DFT results

Cu6W5S10I6 [P1] (gap: HSE06, wavelength: 589, thickness: 500) was studied in an independent-particle absorption spectrum (r²SCAN+rVV10, shifted to HSE06's gap), where its computed energy of the absorption threshold above the fundamental gap equals 0.90 eV, its real part of the complex refractive index at 589 nm equals 3.03 and its birefringence at a wavelength of 589 nm equals 0.423.
Within r²SCAN, perovskite caesium cadmium fluoride (gap: own, wavelength: 589, thickness: 500) is found to have a computed energy of the absorption threshold above the fundamental gap of 1.23 eV, a computed Kane energy parameter of the lowest vertical band-to-band transition of 5.18 eV, a polarization anisotropy of the absorption onset of 0.00 eV, an absorption coefficient at 589 nm of 0.00 per μm, a theoretical maximum solar cell efficiency for a film 500 nm thick of 0.0 % and a real part of the complex refractive index at 589 nm of 1.63.
Mg2Si [Fm-3m] was studied in an independent-particle absorption spectrum (r²SCAN, shifted to G0W0's gap), where its computed energy of the absorption threshold above the fundamental gap equals 1.90 eV.
NaSiC2 [P-3m1] (gap: HSE06, wavelength: 589, thickness: 500) was studied in an independent-particle absorption spectrum (r²SCAN, shifted to HSE06's gap), where its computed energy of the absorption threshold above the fundamental gap equals 0.00 eV, its real part of the complex refractive index at 589 nm equals 2.52 and its birefringence at a wavelength of 589 nm equals 0.152.
KTaN2 [I-42d] (gap: own, wavelength: 589, thickness: 500) was studied in r²SCAN, where its computed energy of the absorption threshold above the fundamental gap equals 0.08 eV, its computed Kane energy parameter of the lowest vertical band-to-band transition equals 1.27 eV, its real part of the complex refractive index at 589 nm equals 2.50 and its birefringence at a wavelength of 589 nm equals 0.037.
TiSnO4 [P2/c] (gap: HSE06, wavelength: 589, thickness: 500) was studied in an independent-particle absorption spectrum (r²SCAN, shifted to HSE06's gap), where its computed energy of the absorption threshold above the fundamental gap equals 0.29 eV, its polarization anisotropy of the absorption onset equals 0.09 eV, its absorption coefficient at 589 nm equals 0.00 per μm, its theoretical maximum solar cell efficiency for a film 500 nm thick equals 0.0 %, its real part of the complex refractive index at 589 nm equals 2.23 and its birefringence at a wavelength of 589 nm equals 0.064.
HfGeTe2Se [P21/m] (gap: G0W0, wavelength: 1064, thickness: 500) was studied in an independent-particle absorption spectrum (r²SCAN+rVV10, shifted to G0W0's gap), where its computed energy of the absorption threshold above the fundamental gap equals 0.31 eV, its polarization anisotropy of the absorption onset equals 0.25 eV, its absorption coefficient at 1064 nm equals 2.84 per μm, its theoretical maximum solar cell efficiency for a film 500 nm thick equals 17.3 %, its real part of the complex refractive index at 1064 nm equals 3.73 and its birefringence at a wavelength of 1064 nm equals 0.797.
Within an independent-particle absorption spectrum (r²SCAN+rVV10, shifted to HSE06's gap), KHgScS3 [P21/m] (gap: HSE06, wavelength: 589, thickness: 500) is found to have a computed energy of the absorption threshold above the fundamental gap of 0.51 eV and a polarization anisotropy of the absorption onset of 0.18 eV.
Within r²SCAN, LiPaF6 [Fm-3m] (gap: own, wavelength: 589, thickness: 500) is found to have a computed energy of the absorption threshold above the fundamental gap of 0.59 eV, a computed Kane energy parameter of the lowest vertical band-to-band transition of 0.00 eV, a polarization anisotropy of the absorption onset of 0.00 eV, an absorption coefficient at 589 nm of 0.00 per μm, a theoretical maximum solar cell efficiency for a film 500 nm thick of 0.0 % and a real part of the complex refractive index at 589 nm of 1.51.
Within an independent-particle absorption spectrum (r²SCAN, shifted to HSE06's gap), RbK2(TeO3)F [Cm] (gap: HSE06, wavelength: 532, thickness: 500) is found to have a computed energy of the absorption threshold above the fundamental gap of 0.00 eV, a polarization anisotropy of the absorption onset of 0.15 eV, an absorption coefficient at 532 nm of 0.00 per μm, a theoretical maximum solar cell efficiency for a film 500 nm thick of 0.0 % and an Abbe number (νd) of 32.5.
Within an independent-particle absorption spectrum (r²SCAN, shifted to HSE06's gap), NbOBr2 [C2] (gap: HSE06, wavelength: 589, thickness: 500) is found to have a computed energy of the absorption threshold above the fundamental gap of 0.33 eV, an absorption coefficient at 589 nm of 1.30 per μm and a theoretical maximum solar cell efficiency for a film 500 nm thick of 12.4 %.
cubic dimagnesium germanide was studied in an independent-particle absorption spectrum (r²SCAN, shifted to G0W0's gap), where its computed energy of the absorption threshold above the fundamental gap equals 1.24 eV.